Simulation summary

Q: What does PBEsol give for Si:N (3 N added, 1 Si removed, charge +1, geometry 996176)?
A: The energy change from the start is -0.47 eV.